Calculated properties

Compound & Symmetry & Case & Method & Remark & Result \\
\hline
In$_5$Co$_4$Fe & P4/mmm, no. 123 & - & TM & doubtful: it includes the strain energy of another functional's geometry & heat of formation 0.08 eV atom⁻¹ \\
In$_2$CoNi$_2$Pd & Cmmm, no. 65 & on the lattice of PdNi2AgIn2 & r²SCAN & - & calculated E$_{gap}$ 0.00 eV \\
ZrTaC$_2$ & C2/m, no. 12 & - & r²SCAN & - & heat of formation -0.92 eV atom⁻¹ \\
CuCo$_4$Ta & F$\bar{4}$3m, no. 216 & +4.5% biaxial strain in the (001) plane, other dimensions held & LDA & doubtful & magnetic moment per atom 0.58 μB/atom \\
AlGa$_3$P$_2$As$_2$ & Fmm2, no. 42 & +0.5% biaxial strain in the (100) plane & PBEsol+D3 & - & strain energy 0.557 meV per atom; average in-plane normal stress (+ tensile, − compressive) 0.835 GPa \\
PtRhNiAl3 & P4mm & +2.4% uniaxial strain along [110], other dimensions held & GGA-PBEsol & - & calculated E$_{gap}$ 0.00 eV \\
orthorhombic VCaO$_3$ & Pnma, no. 62 & - & r²SCAN & - & heat of formation -3.01 eV atom⁻¹ \\
InGaBi2 & Pmm2 & - & PET-OMat-S (machine-learned potential) & doubtful: it relaxed to a cell whose proportions differ from the given one's by over 8% & incompressibility 44 GPa \\